Simulation summary

Q: What does r²SCAN with HSE06 band edges give for the O_i defect in pyrite-type tin dioxide (No. 205) (under the most favorable growth conditions for the defect)?
A: The formation energy with Fermi level at valence band top (charge +1) is 3.09 eV, the formation energy with Fermi level at valence band top (charge 0) is 4.41 eV, the formation energy with Fermi level at valence band top (charge -1) is 7.88 eV and the formation energy with Fermi level at valence band top (charge -2) is 10.40 eV.

Q: What does r²SCAN with HSE06 band edges give for the N_Ga defect in gallium aluminum nitride (GaAl3N4) (No. 8) (under the most favorable growth conditions for the defect)?
A: The formation energy with Fermi level at valence band top (charge -4) is 24.26 eV.

Task: estimate the r²SCAN+rVV10 with HSE06 band edges result for the Se_Cd defect in magnesium cadmium selenide (MgCdSe2) (No. 160) (under the most favorable growth conditions for the defect) (remark: further charges may be stable).
Answer: formation energy with Fermi level at valence band top (charge +2) 0.82 eV, formation energy with Fermi level at valence band top (charge +1) 1.08 eV, formation energy with Fermi level at valence band top (charge 0) 1.70 eV, formation energy with Fermi level at valence band top (charge -1) 3.56 eV and formation energy with Fermi level at valence band top (charge -2) 5.23 eV

Q: What does r²SCAN+rVV10 with HSE06 band edges give for Mg on Dy's site in KDyS2 (R-3m) (in the growth that favours it most)?
A: The formation energy with Fermi level at valence band top (charge +1) is 0.97 eV, the formation energy with Fermi level at valence band top (charge 0) is 1.20 eV and the formation energy with Fermi level at valence band top (charge -1) is 1.79 eV.

Q: What does r²SCAN with HSE06 band edges give for the H_i defect in cobalt phosphoselenide (CoPSe) (No. 61) (under the most favorable growth conditions for the defect)?
A: The formation energy with Fermi level at valence band top (charge +1) is 0.94 eV, the formation energy with Fermi level at valence band top (charge 0) is 2.37 eV and the formation energy with Fermi level at valence band top (charge -1) is 4.17 eV.

Task: estimate the r²SCAN+rVV10 with HSE06 band edges result for the In_i defect in indium(III) bromide (InBr3) (No. 148) (under the most favorable growth conditions for the defect) (remark: further charges may be stable).
Answer: formation energy with Fermi level at valence band top (charge +3) -5.10 eV, formation energy with Fermi level at valence band top (charge +2) -3.36 eV, formation energy with Fermi level at valence band top (charge +1) -1.52 eV, formation energy with Fermi level at valence band top (charge 0) 1.71 eV and formation energy with Fermi level at valence band top (charge -1) 4.87 eV

Q: What does r²SCAN with HSE06 band edges give for the Ag_Ca defect in calcium silver bismuth sulfide (Ca2AgBiS4) (No. 42) (under the most favorable growth conditions for the defect) (remark: further charges may be stable)?
A: The formation energy with Fermi level at valence band top (charge 0) is 0.48 eV and the formation energy with Fermi level at valence band top (charge -1) is 0.68 eV.

Task: estimate the r²SCAN with HSE06 band edges result for the La_Ca defect in calcium titanium oxide (CaTi2O5) (No. 55) (under the most favorable growth conditions for the defect) (remark: further charges may be stable; Its formation energy is below zero at every Fermi level, so either the crystal takes up this defect in bulk, or a competing phase that would limit it isn't listed).
Answer: formation energy with Fermi level at valence band top (charge +1) -4.08 eV and formation energy with Fermi level at valence band top (charge 0) -0.39 eV